{"compound": "LaLuO3", "space_group": "#156", "method": "PBE", "cell volume per atom [Å³ per atom]": 15}
{"compound": "Cd2ZnS2Se", "space_group": "Imm2", "method": "Stillinger-Weber (force field)", "cell volume per atom [Å³ per atom]": 24}